Calculated properties

TiTaAl4 (space group Amm2), Ge substituting for Al (site 3 of 4), 1 in 24 | PET-OMat-S (machine-learned potential) | substitutional energy 0.5 eV
Sr6GaBiO2 (space group P4/mmm, no. 123) | r2SCAN | ΔHf -1.6 eV/atom
BaZnPF (space group P4/nmm, no. 129), (100) slab, d_slab = 8.3 Å | LDA (VWN) | calculated band gap 1.1 eV
yttrium oxytelluride (space group I4/mmm, no. 139), (100) slab, d_slab = 5.8 Å | SevenNet-0 (machine-learned potential) | specific surface energy 1.0 J/m²
Zn3CdS4 (space group P-43m) | PBEsol | ΔHf -0.8 eV/atom
NaAlTe2 (space group Amm2, no. 38), bismuth atom occupying a tellurium lattice site (Bi_Te) (4-fold site), on 1 of 18 sublattice sites | r²SCAN+rVV10 (remark: doubtful: it includes the strain energy of another functional's geometry) | substitutional energy 1.3 eV
Ga4Al3InN8 (space group R-3m) | PBE (remark: doubtful) | hole effective mass mh* harmonically averaged over directions 0.472 m_0
BaSrTiNbO6 (space group Pmmm) | PBEsol | mean atomic volume 13 A^3/atom